Calculated properties

hybrid DFT (HSE06) predicts that a Sb antisite on the Ga site (SbGa) in zinc-blende gallium antimonide (ground-state configuration in each charge state) (remark: not checked against measurements) has a (+1/+2) charge transition level above the VBM of 0.35 eV, a linear pressure coefficient of ε(+2/+1) − E$_{VBM}$ of 6 meV/GPa and a rate of change with pressure of E$_C$ − E$_T$ for the (+2/+1) level of 147 meV/GPa.
harmonic transition-state theory on r2SCAN+rVV10//rev-vdW-DF2 predicts that the decomposition of surface-bound CH$_3$CH$_2$I to surface-bound C$_2$H$_5$ and I on Mo(110) with 10.7 coadsorbed F atoms per nm² (slab cell with a surface area of 1.12 nm²) (remark: the same calculation in rev-vdW-DF2 missed its lab check on clean surfaces' barriers; the layer has a lower arrangement that the search missed; the layer rearranges into a higher form than its reference, and a lower one may exist; further bonds break past the saddle) has a log10(k$_f$/s⁻¹) at 200 °C of 11.5, a log10(k$_f$/s⁻¹) at 300 °C of 11.7 and a log10(k$_f$/s⁻¹) at 400 °C of 11.9.
DFT (r2SCAN) predicts that an O atom (bonded to 2 In and 2 Zn; 3.28 Å from the defect) at an O vacancy with one H 2.9 Å away (charge -1; as H on metal; the missing O was bonded to 1 In and 2 Ga; the metals nearest to the vacant site are Ga at 1.4 Å, Ga at 1.6 Å, In at 2.2 Å, Ga at 2.8 Å and Ga at 3.5 Å) in amorphous indium gallium zinc oxide with an atomic ratio of In:Ga:Zn = 2:3:1 (remark: such values missed their lab check; a learned potential made the glass; metals trap two of the electrons, and in HSE06 such forms are almost never as stable as charge +1) has a nuclear quadrupole coupling constant C_Q of ¹⁷O of 2.61 MHz and a η (EFG) of 0.69.
PBEsol on HSE06 geometries gives Se on O's site in β-Ga2O3 (C2/m) (charge +1, spin 1/2, on the O site with 3 Ga at a mean 1.91 Å, about C1 symmetry, nucleus: O with 3 Ga at 1.88 to 2.03 Å, 2.56 Å from the atom with the most spin) (remark: this charge is never the stable one) a ¹⁷O hyperfine coupling (A$_{xx}$ + A$_{yy}$ + A$_{zz}$)/3 of -60.8 MHz, a uniaxial hyperfine constant b of the oxygen-17 nucleus (A∥ = a + 2b) of -33.5 MHz, a nuclear quadrupole coupling constant of ¹⁷O of 3.63 MHz and a Voronoi atomic spin population ρ of 0.216 electrons.
DFT-PBEsol predicts that the band of the Si-O stretch of OH bonded to Si (mixed with the bend of OH bonded to Si; motion of the slab's own bonds; the 2nd highest in wavenumber of 3 such; one mode per cell) at the reacting site after the step O-H* + SiMe3Cl → O-SiMe3* + HCl on amorphous SiO2 with 4.1 OH per nm² (1.5 nm² cell) (remark: not checked against measurements; one small patch, and a learned potential made the glass; the product may have lower forms) has a surface-normal component of the infrared intensity per cell of 96 km/mol.
DFT (r2SCAN) gives an O atom (bonded to 2 Ga and 1 Zn; to 2 Ga and 2 Zn without the defect; 2.92 Å from the defect) at an O vacancy with one H 3.7 Å away (charge -1; as H on metal; the missing O was bonded to 1 Ga and 3 Zn; the metals nearest to the vacant site are Ga at 1.3 Å, Ga at 1.7 Å, Zn at 2.3 Å, Zn at 3.3 Å and Zn at 3.4 Å) in amorphous In-Ga-Zn oxide (In:Ga:Zn = 1:3:6) (remark: not checked against measurements; a learned potential made the glass; metals trap two of the electrons, and in HSE06 such forms are almost never as stable as charge +1; without the cell's charged background, about 0.2 eV higher per unit of positive charge; with the core hole its sign may differ) a ΔE$_B$(O 1s, initial state) with respect to the pristine-film O average of 0.14 eV and a ΔE$_B$(O 1s, initial state) with respect to the same site in the defect-free cell of -0.34 eV.
RPBE//r2SCAN+rVV10 predicts that the ligand transfer O* + Htfac → O-H* + tfac* (tfac = trifluoroacetylacetonate), which hands tfac to a top Hf atom (originally bonded to 6 O) on unmodified ($\bar{1}$11) face of monoclinic-phase HfO$_2$ (1.31 nm² slab cell) (remark: not checked against measurements) has an adsorption energy before reaction (negative if bound) of 0.28 eV, a reaction energy with the separated reactants as the zero of energy of -0.46 eV and a ΔE$_{rxn}$ (reactants at infinite separation → product, lowest-energy surface found) of -0.81 eV.
RPBE//r2SCAN+rVV10 gives the ligand transfer F* + SiH4 → H* + SiH3F, which hands H to a top Li atom (originally bonded to 5 F) on LiF(100) (1.18 nm² slab cell) (remark: r2SCAN+rVV10 missed its lab check on barriers; no saddle was found; the product has a lower form) a barrier height measured from the adsorbed state of 2.82 eV and an overall activation energy with desorption included, taken as the largest climb from any state to a later one of 2.94 eV.
DFT-PBEsol gives the band of the O-H stretch of hydrogen-bonded OH bonded to Si (one mode per cell) at the reacting site after the step O-SiH2(NEt2)* + H2O → O-SiH2(OH)* + HNEt2 (earlier: SiH2(NEt2)2 binds at O-H and loses NEt2 as HNEt2) on amorphous InGaZnO$_4$ with 6.9 OH/nm² (1.2 nm² per periodic cell) (remark: not checked against measurements; one small patch, and a learned potential made the glass; the product may have lower forms) a surface-normal component of the infrared intensity per cell of 16 km/mol.
DFT (r2SCAN) predicts that C interstitial near the interface of SiO$_2$ on the (0001) and (000-1) faces of 4H-SiC, model 3 (C-face 4H-SiC(000$\bar{1}$)/SiO$_2$ interface 2, 5.4 Å on the 4H-SiC side, 1 C + 2 Si coordination for charge +2, 4 Si coordination for charge -2) (remark: one site in one model; the defect moves or rebonds away from this site; its depth differs with its charge; the same calculation in HSE06 missed its lab check) has an effective correlation energy U for defect charge q = -1 of 0.24 eV.
DFT (r2SCAN) gives an O atom (bonded to 4 In; 3.51 Å from the defect) at interstitial H (charge -1; as a hydroxyl; nearest metals In at 2.5 Å, In at 2.6 Å, In at 2.7 Å, In at 2.7 Å and In at 3.0 Å) in amorphous indium gallium zinc oxide with an atomic ratio of In:Ga:Zn = 10:1:1 (remark: not checked against measurements; a learned potential made the glass; it may ionize in a larger cell; metals trap two of the electrons, and in HSE06 such forms are almost never as stable as charge +1; includes a lasting rearrangement of the glass; without the cell's charged background, about 0.2 eV higher per unit of positive charge; with the core hole its sign may differ) a ΔE$_B$(O 1s, initial state) with respect to the pristine-film O average of -0.14 eV and a ΔE$_B$(O 1s, initial state) with respect to the same site in the defect-free cell of -0.25 eV.
G₀W₀@r2SCAN + r2SCAN+rVV10 relaxation energies predicts that As on Cd's site in Mg3CdTe4 (P-43m) (an ordered alloy) (remark: spin-orbit coupling matters here, and is left out; the host's gap may be too narrow; not converged with the cell's size; not checked against measurements) has a (0/+1) charge transition level above the VBM of 2.00 eV and a (−1/0) charge transition level above the VBM of 2.40 eV.
hybrid DFT (HSE06) predicts that Au on Si's site next to interstitial vanadium (V, which isn't a vacancy) in diamond cubic Si (Fd-3m) (in its lowest form at each charge) has a lowest of the three principal elastic dipole components, charge -1, Fermi level pinned to the VBM (positive = lattice dilation) of 3.4 eV, a middle principal elastic dipole moment at charge -1, Fermi level at VBM (sign convention: positive expands the crystal) of 3.4 eV and a highest elastic dipole principal value for the defect with charge -1, Fermi level at the top of the valence band (expansion positive) of 10.3 eV.
PBEsol on HSE06 geometries gives a Hf–Hf defect pair (HfLa–HfLa) in hexagonal lanthanum oxide (charge +1, spin 1/2, about C1 symmetry, nucleus: La with 7 O at 2.39 to 2.63 Å, 4.01 Å from the atom with the most spin) (remark: this charge is never the stable one) a Voronoi atomic spin population ρ of 0.008 electrons.
PBEsol ΔSCF on r2SCAN+rVV10 geometries gives a C atom (bonded to N and 2 C; C-N 1.37 Å, C-C 1.40 to 1.41 Å) of intact adsorbed benzotriazole on OH-terminated m-ZrO$_2$($\bar{1}$11) (4.5 bridging OH nm⁻²) (at a coverage of 0.75/nm²) (remark: not checked against measurements; at best metastable, as a reacted form is lower; a bond of the surface opens) a core-level C 1s binding-energy shift (relative to C bonded to N and 2 C in gaseous benzotriazole, 1.38, 1.40 and 1.41 Å from its heavy neighbours) of -0.66 eV.
DFT (r2SCAN) gives an In atom (bonded to 5 O; to 6 O without the defect; 2.41 Å from the defect) at an O vacancy holding one H (charge +1; as H on metal; the missing O was bonded to 3 In and 1 Zn; nearest metals In at 2.1 Å, In at 2.2 Å, Zn at 2.2 Å, In at 2.4 Å and Ga at 2.9 Å) in amorphous indium gallium zinc oxide with an atomic ratio of In:Ga:Zn = 3:1:1 (remark: such values missed their lab check, which had only other elements; a learned potential made the glass) a quadrupole coupling constant C_Q of ¹¹⁵In of -222 MHz and a η (EFG) of 0.48.